Calculated properties

CaYMg6 (#38) / r²SCAN / 450 nm reflectance 61 % / 550 nm reflectance 68 % / 633 nm reflectance 74 % / 650 nm reflectance 74 %
Ru2Zn6Ge (#12) / r²SCAN / 450 nm reflectance 48 % / 550 nm reflectance 49 % / 633 nm reflectance 48 % / 650 nm reflectance 48 %